DFT results

DD-PBE0 on HSE06 geometries run on HfZrO4 (space group Pc), Sc on Hf's site next to Ta on Hf's site, polar orthorhombic phase, Hf and Zr in alternate (001) planes, charge -1, spin 1/2, about C1 symmetry, nucleus: Ta with 7 O at 2.04 to 2.28 Å, part of the defect and with the most spin finished: local spin population from Voronoi analysis = 0.676 electrons
DD-PBE0 on HSE06 geometries run on monoclinic zirconia (space group P21/c), vanadium-on-Zr substitution, charge 0, spin 1/2, about C1 symmetry, nucleus: Zr with 7 O at 2.04 to 2.29 Å, 3.15 Å from the atom with the most spin finished: local spin population from Voronoi analysis = 0.002 electrons